a single Mg adatom on bare ZrN(100) / r2SCAN+rVV10 (remark: the program warned about an electronic state) / shortest distance to an N atom at the transition state of the lowest-barrier hop 3.15 Å / height h at the TS of the most favorable hop, above the top atom of the clean surface 2.65 Å / QTAIM (Bader) charge at the saddle point of the lowest-barrier hop 0.01 e / adatom local spin magnetic moment, magnitude, by Hirshfeld analysis at the saddle of the minimum-barrier hop 0.14 Bohr magnetons